Calculations on interstitial F in a-InGaZnO<sub>4</sub> cooled at a rate of 270 K ps⁻¹ (at a site where it rests at charge -1 as a fluoride ion, with F bonded to Zn at 2.05 Å, Ga at 2.16 Å, In at 2.25 Å, Fermi level at the conduction band minimum, against ½F2) with HSE06 (relaxed in HSE06) (remark: a learned potential made the glass; not checked against measurements; one site in one model) yield an E<sub>f</sub> (q = -1) of -3.84 eV.
Calculations on Al(CH<sub>3</sub>)<sub>2</sub>* on Ru(0001) with RPBE//rev-vdW-DF2 (remark: the same calculation in rev-vdW-DF2 missed its lab check; some starts fell apart, so it may be short-lived) yield an energy of formation from Al(s), CH<sub>4</sub>(g) and H<sub>2</sub>(g) of 0.43 eV.
Calculations on atomic N adsorbed on Mo(110) precovered with 5.3 CN per nm² (1.12 nm² cell) with r2SCAN+rVV10//rev-vdW-DF2 (remark: the same calculation in rev-vdW-DF2 missed its lab check on clean surfaces; the layer rearranges into a higher form than its reference, and a lower one may exist) yield a formation energy referenced to gas-phase NH<sub>3</sub> and H<sub>2</sub> of -0.48 eV and a ΔE<sub>ads</sub> relative to the clean surface (positive = weaker adsorption) of 0.48 eV.